Calculated properties

At the r²SCAN level, an additional N atom in a-Ti₄₂Si₈N₅₀ (mean over cells, at the highest saddle of the easiest endless path) (remark: a learned potential made the glass) shows a distance from N to the nearest host atom of 1.74 Å and a coordination number of N of 3.3.